Calculated properties

Formula & Space group & Case & Theory & Near-Fermi-level density of states (DOS, window half-width ≈ 0.2 eV) [states/eV per atom] \\
\hline
ZnZr5 & P-62m, #189 & +2.25% shear strain between [1-100] and [11-20] & DFT-LDA & 1.021 \\
SnGaSe3 & P-31m, #162 & - & LDA (VWN) & 0.093 \\